compound & space group & functional & bulk modulus under hydrostatic pressure [GPa] \\
\hline
NiV2Te2O10 & P-1 & r²SCAN+U, under hydrostatic pressure & 65 \\